First-principles data

[r2SCAN with a full core hole] a-InGaZnO4, O atom (neighbours Ga at 1.87 Å (which has 4 O), Ga at 1.96 Å (5 O), Ga at 2.02 Å (6 O), In at 2.21 Å (6 O)), sample 4, generated by quenching, no defect introduced, smeared by 1 eV, energy axis anchored to the peak position measured for ZnO (remark: not checked against measurements; a learned potential made the glass): peak cross-section of the O K-edge absorption (1st of 2 peaks) = 1.08 Mb, peak cross-section of the O K-edge absorption (2nd of 2 peaks) = 0.89 Mb